{"formula": "clean Rh(111) surface", "case": "Cl atom (in Cl4Nb; bonded to Nb) of reacted NbCl5 (split into Cl4Nb (on Rh) and Cl (on Rh)), coverage 1.01 per nm²", "xc": "r2SCAN+rVV10", "remark": "other products may be lower", "Cl–Nb bond length [angstrom]": 2.32, "height z (z = 0 at the top heavy atom of the adsorbate-free surface) [angstrom]": 3.8}